At the LDA level, Cd4HgTe5 [Imm2] (+0.5% uniaxial strain along [100]) shows a cell volume per atom of 33.3 Å³/atom.
At the rev-vdW-DF2 level, WTaSe3Te [P3m1] (-1.2% biaxial strain in the (0001) plane) shows a cell volume per atom of 22.0 Å³/atom.